a free-standing (001) film of 6 cation layers cut from antipolar orthorhombic (Pbca) ZrO2, indexed on a 10.1 × 5.3 × 5.1 Å cell, bare, doped with 2 Al for Zr and 1 O vacancy per 53 Å² cell, dopants in the second cation layer by one-shot HSE06 on r2SCAN+rVV10 orbitals and geometries (remark: the same calculation in r2SCAN+rVV10 missed its lab check; includes a lasting rearrangement of the host; the doped film is only metastable with the dopants in the middle; includes a rearrangement of a face with the dopants in the middle) -> dopant site energy relative to the mid-film position (negative = more stable) -0.812 eV per Al
a free-standing (001) film of 6 cation layers cut from monoclinic (P21/c) HfO2, 2×1 cell, bare, doped with 2 Al for Hf and 1 O vacancy per 53 Å² cell, dopants in the second cation layer by LDA on r2SCAN+rVV10 geometries (remark: the same calculation in r2SCAN+rVV10 missed its lab check) -> dopant site energy relative to the mid-film position (negative = more stable) -0.642 eV per Al